{"compound": "a free-standing (100) film of 6 cation layers cut from monoclinic (P21/c) Hf0.5Zr0.5O2", "system": "Hf and Zr in alternate planes, with 1 H2O taken up on each face per 27 Å² cell", "method": "PBEsol on r2SCAN+rVV10 geometries", "remark": "not checked against measurements; sensitive to the arrangement of H", "absolute vacuum-level difference between the two surfaces [eV]": 0.01}
{"compound": "titanium monosilicide", "space_group": "Pnma", "system": "O interstitial migration, [001] direction, where diffusivity is lowest", "method": "r2SCAN + harmonic transition-state theory", "remark": "not checked against measurements; most of the impurity would be trapped at vacancies, so a measured diffusivity would be lower", "base-10 logarithm of the diffusivity D (m²/s) at 100 °C": -24.0, "base-10 logarithm of the diffusivity D (m²/s) at 400 °C": -16.1, "base-10 logarithm of the diffusivity D (m²/s) at 800 °C": -12.5, "Arrhenius activation energy Ea of diffusion at 400 °C [eV]": 1.30, "common logarithm of the diffusion frequency factor D₀ in m²/s at 400 °C": -6.3}
{"compound": "LaRh3Si2", "space_group": "P6/mmm", "method": "r²SCAN", "remark": "not checked against measurements; the lattice has imaginary phonons at 295 K in one or more functionals", "La s-orbital share of the PDOS at EF [%]": 1, "percentage La p character of the projected density of states at the Fermi level [%]": 1, "La d contribution to the projected density of states at the Fermi level [%]": 15, "relative contribution of La f states to the PDOS at EF [%]": 3, "Rh s-orbital share of the PDOS at EF [%]": 3, "percentage Rh p character of the projected density of states at the Fermi level [%]": 5}
{"compound": "amorphous InGaZnO4 of low density (5.53 g/cm³)", "system": "O atom (bonded to 2 In and 1 Zn; 3.41 Å from the defect) at an O vacancy holding one H (charge -1; as H on metal; the missing O was bonded to 3 In and 1 Ga; nearest metals Ga at 1.9 Å, In at 2.6 Å, In at 2.7 Å, In at 3.1 Å and Ga at 3.2 Å)", "method": "r²SCAN", "remark": "not checked against measurements; a learned potential made the glass; metals trap two of the electrons, and in HSE06 such forms are almost never as stable as charge +1; includes a lasting rearrangement of the glass; without the cell's charged background, about 0.2 eV higher per unit of positive charge; with the core hole its sign may differ", "O 1s XPS binding energy shift (initial-state approximation) referenced to the mean of all O sites in the defect-free film [eV]": -0.31, "initial-state oxygen 1s core-electron binding energy minus that of the same atom without the defect [eV]": 0.05}
{"compound": "gaseous IrCp(cod)", "system": "name: (1,5-cyclooctadiene)(cyclopentadienyl)iridium", "method": "ωB97X-D3(BJ)", "stockholder (Hirshfeld) charge on Ir [e]": 0.19, "q_Hirshfeld(Cp) [e]": 0.00, "Hirshfeld charge on the 1,5-cyclooctadiene ligand [e]": -0.19}
{"compound": "reaction Al(CH3CH(CH2)CH3)(EtCp)* → Al(EtCp)* + CH3CH(CH2)CH3* on Al/Ni-terminated NiAl(110)", "method": "harmonic transition-state theory on RPBE//rev-vdW-DF2", "log10 kf(200 °C) in s⁻¹": 7.9, "log10 kf(300 °C) in s⁻¹": 8.6, "log10 kf(400 °C) in s⁻¹": 9.2, "lg(k_rev/s⁻¹) at 300 °C, site-normalised, unit coverages": 6.5}
{"compound": "CCHCCHCO on Rh(111)", "method": "rev-vdW-DF2", "shortest C–Rh bond length between adsorbate and surface [Å]": 1.94, "shortest O–Rh bond length between adsorbate and surface [Å]": 2.13, "r_max(C–C), adsorbate-internal bonds [Å]": 1.45, "intramolecular C–H bond length of the adsorbed species [Å]": 1.10, "intramolecular C–O bond length of the adsorbed species [Å]": 1.29}
{"compound": "vacancy of S beside a vacancy of S across the layer in free-standing monolayer GeS (puckered)", "method": "rev-vdW-DF2", "remark": "an unsure charge correction; such values missed their lab check", "(−1/−2) charge transition level above the VBM [eV]": 1.69, "(−1/−2) charge transition level below the CBM [eV]": -0.03, "position of the -1/-2 defect transition level relative to E_vac [eV]": -3.47}
{"compound": "hydroxylated monoclinic HfO2(-111), with 2.3 terminal OH and 2.3 bridging OH per nm²", "system": "reaction O-H* + HfCp(NMe2)3 → O-Hf(C5H5)(NMe2)2* + HNMe2 (first ligand exchange), 1.31 nm² cell", "method": "ωB97M-V//r2SCAN+rVV10", "remark": "r2SCAN+rVV10 missed its lab check on barriers; a barrierless path may exist; a higher saddle may lie on the way; a lower path may exist; includes a rearrangement after desorption", "overall reaction barrier, maximum energy rise from any state to a subsequent state, including product desorption [eV]": 0.07}
{"compound": "amorphous In-Ga-Zn oxide (In:Ga:Zn = 4:1:1)", "system": "O atom (bonded to 2 In, 1 Ga and 1 Zn at 1.89 to 2.37 Å), defect-free, quenched sample 2", "method": "LAK on r2SCAN geometries", "remark": "such values missed their lab check; a learned potential made the glass", "¹⁷O quadrupolar coupling constant C_Q [MHz]": 0.99}
{"compound": "exchange reaction MoCl4(g) + Si2H6(g) → MoHCl3(g) + SiH3SiH2Cl(g)", "method": "r2SCAN-D4//ωB97X-D3(BJ)", "remark": "not checked against measurements", "molar reaction enthalpy ΔrH at T = 298 K [kJ/mol]": 28.1}
{"compound": "Rb–Xe pair (neutral atoms, isolated)", "system": "lowest state identified, spin-unrestricted SCF", "method": "scalar-relativistic r2SCAN", "net number of unpaired electrons at 3.75 Å": 1, "net number of unpaired electrons at 4 Å": 1}
{"compound": "gaseous SiH2F", "system": "name: fluorosilyl radical", "method": "CCSD(T)//ωB97X-D3(BJ)", "adiabatic ionisation energy [eV]": 8.05, "adiabatic electron affinity EA_ad [eV]": 1.46}
{"compound": "gaseous GaCl(NEt2)", "system": "name: chloro(diethylamido)gallium", "method": "ωB97M-V without VV10//ωB97X-D3(BJ)", "μ_tot [D]": 3.05}
{"compound": "Si(100)-(2×1), with one H on each dimer atom", "system": "reaction Si-H* + BCl3 → Si-Cl* + BHCl2, 1.18 nm² cell", "method": "r2SCAN+rVV10", "remark": "this method missed its lab check on barriers", "ΔE‡ (from the adsorbed state) [eV]": 0.61, "ETS relative to the separated reactants [eV]": 0.35}
{"compound": "bare β-Si3N4(0001)", "system": "band of the C-H stretch of CH3 bonded to N (the highest in wavenumber of 3 such; one mode per cell) at the reacting site after the step Hf(NEtMe)4 → Hf(NEtMe)3* + NEtMe*, 1.5 nm² cell", "method": "rev-vdW-DF2", "remark": "not checked against measurements; the product may have lower forms", "IR intensity per cell with the field normal to the surface [km/mol]": 0.3}